{"formula": "Ca2Pt4Zn3Ga", "sg": "#115", "case": "neutral V_{Ca}, 30-atom simulation cell, with respect to the elemental phases", "xc": "DFT-PBEsol", "formation energy [eV]": 3.75}
{"formula": "Cs2CaCdI6", "case": "(10-10) surface slab, ~7 Å thick", "xc": "DFT-PBEsol", "IP [eV]": 5.46}
{"formula": "HfGaS", "sg": "P4/nmm", "case": "neutral S interstitial, 48-atom cell, from the pure elements", "xc": "N12", "remark": "doubtful: it includes the strain energy of another functional's geometry", "formation energy [eV]": 0.94}
{"formula": "AgSnBi", "sg": "#166", "xc": "hybrid DFT (HSE06)", "calculated band gap E_g [eV]": 0.00}